Simulation summary

Task: estimate the RPBE on r2SCAN+rVV10 geometries result for a Pca2_1 Hf0.5Zr0.5O2(001) ferroelectric capacitor with RuAl(110) top and bottom electrodes in short circuit (8 cation planes thick, ordered alloy, CsCl-type RuAl strained to fit the film, abrupt single-domain model, polarization counted from cubic fluorite, with 1 O added for each outermost cation at its top interface, polarized away from the top interface) (remark: not checked against measurements; an electrode reconstructed; includes any change in the interface's reconstruction).
Answer: energy change from the stoichiometric interface (relative to O2 at 0 K, uncorrected) -2.72 eV per O added

Task: estimate the PBEsol on r2SCAN+rVV10 geometries result for a shorted capacitor of polar (Pca21) ZrO2 (001) between W(110) electrodes (8 cation planes thick, bcc W strained to fit the film, abrupt single-domain model, polarization counted from cubic fluorite, with 1 O added for each outermost cation at its top interface, polarized toward the top interface) (remark: not checked against measurements; includes any change in the interface's reconstruction).
Answer: energy change from the stoichiometric interface (relative to O2 at 0 K, uncorrected) -3.87 eV per O added

Q: What does PBEsol on r2SCAN+rVV10 geometries give for a Pca2_1 Hf0.5Zr0.5O2(001) ferroelectric capacitor with Si-terminated CoSi2(001) electrodes under short-circuit boundary conditions (8 cation planes thick, ordered alloy, fluorite-type CoSi2 strained to fit the film, abrupt single-domain model, polarization counted from cubic fluorite, with 1 O added for each outermost cation at its top interface, polarized toward the top interface) (remark: not checked against measurements; the electrode is strained by up to 5.1%; an electrode reconstructed; includes any change in the interface's reconstruction)?
A: The energy change from the stoichiometric interface (relative to O2 at 0 K, uncorrected) is -4.26 eV per O added.

Task: estimate the LDA on r2SCAN+rVV10 geometries result for a shorted capacitor of polar (Pca21) HfO2 (111) between Ru(0001) electrodes (6 cation planes thick, hcp Ru strained to fit the film, abrupt single-domain model, polarization counted from cubic fluorite, with 1 O added for each outermost cation at its top interface, polarized away from the top interface) (remark: not checked against measurements; includes any change in the interface's reconstruction).
Answer: energy change from the stoichiometric interface (relative to O2 at 0 K, uncorrected) -2.62 eV per O added

Task: estimate the r2SCAN+rVV10 result for ferroelectric orthorhombic (Pca2_1) Hf0.5Zr0.5O2(111) sandwiched between short-circuited Ir(111) electrodes (6 cation planes thick, ordered alloy, fcc Ir strained to fit the film, abrupt single-domain model, polarization counted from cubic fluorite, with 1/2 O added for each outermost cation at its top interface, polarized away from the top interface) (remark: not checked against measurements; includes any change in the interface's reconstruction).
Answer: energy change from the stoichiometric interface (relative to O2 at 0 K, uncorrected) -1.39 eV per O added